Calculated properties

Cd2LaAuTe4 (space group P2/m) by AM05 → density of states within about 0.2 eV of the Fermi level 0.229 states/eV per atom
CuSnOS (space group P4/nmm) by rev-vdW-DF2 → density of states within about 0.2 eV of the Fermi level 0.424 states/eV per atom
La2Ir4GeSi3 (space group P-4m2) by TM (remark: doubtful) → density of states within about 0.2 eV of the Fermi level 0.581 states/eV per atom
Mg2Sc2Co (space group I4/mmm), at 2 GPa by DFT-LDA → density of states within about 0.2 eV of the Fermi level 0.669 states/eV per atom, spin polarisation near the Fermi level -3.14 %, largest spin moment on one atom 0.404 μB
TaAu3Ni (space group C2/c) by N12 → density of states within about 0.2 eV of the Fermi level 0.484 states/eV per atom
Au4Ag2Cd3 (space group C2/m) by r²SCAN (remark: doubtful) → density of states within about 0.2 eV of the Fermi level 0.267 states/eV per atom
Fe4Ni3Pt2 (space group Imm2) by GGA-PBEsol → density of states within about 0.2 eV of the Fermi level 1.000 states/eV per atom, spin polarisation near the Fermi level -60.46 %, largest spin moment on one atom 2.771 μB
CaAgTe2 (space group P4/mmm), on the lattice of CaAgSe2 by r2SCAN-L → density of states within about 0.2 eV of the Fermi level 0.405 states/eV per atom, mean Fermi velocity 5.899 10⁵ m/s